When an O atom (bonded to 1 In and 3 Zn; 3.12 Å from the defect) at an O vacancy (charge 0; the missing O was bonded to 4 Zn; nearest metals Zn at 1.7 Å, Zn at 1.8 Å, Zn at 2.0 Å, Zn at 2.1 Å and Zn at 2.8 Å) in amorphous multicomponent oxide with In, Ga and Zn cations in a mole ratio of 1:1:4 is calculated with LAK on r2SCAN geometries (remark: such values missed their lab check; a learned potential made the glass), the ¹⁷O quadrupole coupling constant (C_Q) is -2.76 MHz. When one Ag atom filling a single Rh vacancy 2.3 Å beneath the Al/Rh-terminated (110) facet of RhAl is calculated with RPBE on rescaled rev-vdW-DF2 geometries (remark: the same calculation in rev-vdW-DF2 missed its lab check on pure metals), the substitutional formation energy E_form (Ag supplied by solid silver, Rh removed to solid rhodium) is 2.06 eV and the segregation energy relative to the equivalent site 4.3 Å below the surface (negative if this site is favored) is -0.47 eV. We ran r2SCAN-D4//PBE0-D3(BJ) on the gas-phase reaction Ir(Me-amd)(CO)2 → Ir(CO)2 + Me-amd (Me-amd: N,N'-dimethylacetamidinato) (remark: not checked against measurements; spin-orbit coupling is treated only roughly) and found that its BDE at 298 K is 410.6 kJ/mol. We ran transition-state theory on PBEsol with r2SCAN+rVV10's prefactor on a single O adatom on bare GaN(10-10) (remark: the same calculation in r2SCAN+rVV10 missed its lab check on barriers) and found that its adatom hop rate per path along the second-easiest diffusion direction at 25 °C is 4.9e-15 s⁻¹, its adatom hop rate per path along the second-easiest diffusion direction at 100 °C is 1.7e-09 s⁻¹, its adatom hop rate per path along the second-easiest diffusion direction at 250 °C is 0.0036 s⁻¹ and its adatom hop rate per path along the second-easiest diffusion direction at 400 °C is 12 s⁻¹. When the process BeBr(g) + e⁻ → Be(g) + Br⁺(g) + 2e⁻ is calculated with ωB97M-V//ωB97X-D3(BJ) (remark: not checked against measurements), the minimum energy thermochemically required for the reaction at 0 K is 14.73 eV. We ran PBEsol on HSE06 geometries on a gold interstitial defect in α-quartz SiO2 (charge 0, spin 1/2, about C1 symmetry, nucleus: O with 2 Si at 1.61 to 1.71 Å, 2.51 Å from the atom with the most spin) (remark: this charge is never the stable one) and found that its ¹⁷O Fermi contact term is -69.0 MHz, its electron–nuclear dipolar coupling constant T for ¹⁷O (A∥ = A_iso + 2T) is -23.8 MHz, its ¹⁷O quadrupolar coupling constant CQ is -4.39 MHz and its Voronoi spin population of the atom is 0.150 electrons. We ran r2SCAN+rVV10 on the reaction C3H9OSi* + H2 → C3H10OSi + H* at a full inhibitor layer of (dimethylamino)trimethylsilane (bound by SiMe3(NMe2) + H* → SiC3H9* + C2H7N; 2.7 per nm²) on native oxide of molybdenum, modeled as amorphous MoO3 with 4.1 OH per nm² (1.46 nm² supercell) (remark: one patch of a glass that a learned potential made) and found that its final-state (FS) bond length of the new H–Mo bond is 1.70 Å. We ran LAK on r2SCAN geometries on an O atom (bonded to 2 In and 2 Zn; 2.62 Å from the defect) at interstitial H (charge -1; as H on metal; nearest metals In at 1.9 Å, In at 1.9 Å, In at 3.0 Å, In at 3.1 Å and In at 3.4 Å) in a-In-Zn-O (cation ratio In:Zn = 2:1) (remark: such values missed their lab check; a learned potential made the glass; the structure isn't a minimum in HSE06; usually not the lowest form at this charge) and found that its ¹⁷O quadrupole coupling constant (C_Q) is -2.57 MHz. When the gas-phase reaction GeH2(SMe2) → GeH2 + Me2S is calculated with r2SCAN-D4//PBE0-D3(BJ) (remark: not checked against measurements), the BDE at 298 K is 114.8 kJ/mol. When Si3N4 [P6_3/m] (β-Si3N4 structure, (01-10)[0001] shear, other stress components relaxed) is calculated with DFT-r2SCAN (remark: this method missed its lab check), the ideal shear strength τ_max (first peak of true stress vs. strain) is 21.7 GPa and the theoretical shear strength normalised by the shear modulus is 0.197. We ran scalar-relativistic PBE0 on the strontium–indium neutral-atom pair in isolation (lowest electronic state found, relative to the separated-atom limit) (remark: not checked against measurements) and found that its two-body interaction energy at 0.7 Å separation is 940.2 eV, its two-body interaction energy at 0.8 Å separation is 568.1 eV, its two-body interaction energy at 0.9 Å separation is 348.8 eV, its two-body interaction energy at 1 Å separation is 222.2 eV, its two-body interaction energy at 1.1 Å separation is 146.7 eV and its two-body interaction energy at 1.2 Å separation is 99.45 eV. We ran rev-vdW-DF2//r2SCAN+rVV10 on the reaction O-H* + Ru(EtCp)2 → O-Ru(EtCp)* + EtCpH (Ru(EtCp)2 = bis(ethylcyclopentadienyl)ruthenium) at a full inhibitor layer of butylphosphonic acid (bound by BuPO3H2 + OH* → PC4H10O3* + H2O; 1.4 per nm²) on amorphous WO3 with 4.1 OH per nm² (a model of tungsten's native oxide) (1.46 nm² cell) (remark: not checked against measurements; from a constrained structure, not a true saddle; its electronic state is in doubt; one patch of a glass that a learned potential made) and found that its activation barrier from the adsorbed state is 1.24 eV.